At the LAK on r2SCAN geometries level, an O atom (bonded to 4 In at 2.16 to 2.21 Å) in low-density a-InGaZnO$_{4}$ (ρ = 5.53 g/cm³) (non-defective cell, melt-quench realization 4) (remark: such values missed their lab check; a learned potential made the glass) shows a NQCC C_Q for ¹⁷O of 2.18 MHz.